Q: What does GGA-PBE give for ZnSnCd2O4 (space group I4mm)?
A: The calculated band gap E_g is 0.00 eV.